When a surface Rh atom (bonded to 9 Rh, and to N of the adsorbate; 0.2 Å above the adsorbate-free surface's top heavy atom; one of 2 alike) beside intact adsorbed Sn(NMe2)4 on bare Rh(111) (coverage 1.01 per nm²) is calculated with r²SCAN+rVV10 (remark: partly dissociated, with a bond stretched by over 18%; at best metastable, as a reacted form is lower), the minimum Rh–Rh bond length is 2.67 angstrom, the largest bond length d(Rh–Rh) is 2.77 angstrom and the length of the Rh-N bond to the adsorbed species is 2.08 angstrom.